β-Ga2O3, Ga-site Cr, charge +1, spin 1, on the Ga site with 6 O at a mean 2.00 Å, about Cs symmetry, nucleus: Ga with 6 O at 1.93 to 2.10 Å, 3.06 Å from the atom with the most spin, mean of 2 alike
functional: HSE06
remark: the isotropic part lacks core polarization
⁶⁹Ga isotropic hyperfine coupling: 32.6 MHz
Ga-69 dipolar hyperfine constant A_dip (A∥ = A_iso + 2A_dip): 1.42 MHz

wurtzite GaN, Ge–vacancy defect pair (Ge_Ga–V_Ga), charge 0, spin 1, about C1 symmetry, nucleus: Ga with 4 N at 1.92 to 1.95 Å, 1.92 Å from the atom with the most spin, the higher in isotropic coupling's size of 2 such
functional: HSE06
remark: the isotropic part lacks core polarization
⁶⁹Ga isotropic hyperfine coupling: -51.9 MHz
Ga-69 dipolar hyperfine constant A_dip (A∥ = A_iso + 2A_dip): 0.58 MHz

InGaZnO4 in P2/m, No. 10, Ga-site Pt, Ga and Zn ordered in rows, charge 0, spin 1/2, about Cs symmetry, nucleus: Ga with 5 O at 1.88 to 2.14 Å, 5.46 Å from the atom with the most spin
functional: r2SCAN on HSE06 geometries
remark: the isotropic part lacks core polarization; in a test radical the isotropic part was over 25% off the all-electron value
⁶⁹Ga isotropic hyperfine coupling: 12.0 MHz
Ga-69 dipolar hyperfine constant A_dip (A∥ = A_iso + 2A_dip): 0.51 MHz

diamond cubic Si in Fd-3m, No. 227, Ga–C defect pair (Ga_Si–C_i), charge 0, spin 1/2, about C2v symmetry, nucleus: Ga with 1 C at 1.92 Å and 2 Si at 2.32 Å, part of the defect, 1.92 Å from the atom with the most spin
functional: HSE06
remark: the isotropic part lacks core polarization
⁶⁹Ga isotropic hyperfine coupling: -101 MHz
Ga-69 dipolar hyperfine constant A_dip (A∥ = A_iso + 2A_dip): 0.67 MHz

zinc-blende GaAs in F-43m, vacancy of As, charge 0, spin 1/2, about Cs symmetry, nucleus: Ga with 3 As at 2.50 to 2.63 Å and 1 Ga at 2.90 Å, 3.59 Å from the atom with the most spin, mean of 2 alike
functional: HSE06
remark: this charge is never the stable one; the isotropic part lacks core polarization
⁶⁹Ga isotropic hyperfine coupling: 252 MHz
Ga-69 dipolar hyperfine constant A_dip (A∥ = A_iso + 2A_dip): 8.78 MHz

bixbyite In2O3 in Ia-3, No. 206, In-site Ga, charge +1, spin 1/2, on the In site with 6 O at a mean 2.18 Å, about C1 symmetry, nucleus: Ga with 6 O at 1.97 to 2.13 Å, part of the defect, 2.13 Å from the atom with the most spin
functional: HSE06
remark: the isotropic part lacks core polarization
⁶⁹Ga isotropic hyperfine coupling: -45.5 MHz
Ga-69 dipolar hyperfine constant A_dip (A∥ = A_iso + 2A_dip): -0.67 MHz